MoTi3N4 (space group Pmmm) was studied in PBEsol+SOC (remark: doubtful: it includes the strain energy of another functional's geometry), where its formation energy equals -1.5 eV/atom. Within HISS, tetragonal AuIn3As2Te2 (space group P-4m2) (at 8 GPa) is found to have a theoretical band gap of 0.7 eV. LuCu2 (space group Fd-3m) was studied in GGA-PBEsol (remark: without LO-TO splitting), where its highest zone-center phonon equals 248 cm-1. Within PET-OMAD-S (machine-learned potential), hexagonal CaPtAl (space group P-62m) is found to have an elastic constant C44 of 43.44 GPa, a Poisson's ratio (Hill average) of 0.328, a longitudinal speed of sound in a polycrystal of 4.273 km/s, a transverse speed of sound in a polycrystal of 2.162 km/s and an elastic Debye temperature of 269.3 K. Within GGA-PBEsol, tetragonal HfPtPdAu (space group I-4m2) is found to have a bulk modulus of 213 GPa. Pd2Ag2Al (space group I4/mmm) was studied in GGA-PBEsol, where its elastic constant C33 equals 176.7 GPa, its elastic constant C44 equals 72.02 GPa, its Drude plasma energy (mean over directions) equals 6.713 eV, its Drude plasma energy (in the basal plane) equals 6.277 eV, its Drude plasma energy (along c) equals 7.510 eV and its resistivity times mean free path, ρλ (mean over directions) equals 12.19 10⁻¹⁶ Ω m². Within HSE06+D3(BJ), monoclinic BiSbTe3 (space group P2/m) (at 1 GPa) is found to have a theoretical band gap of 0.3 eV. HfSe2 (space group Fddd) was studied in PBE0, where its volume equals 26 Å³/atom.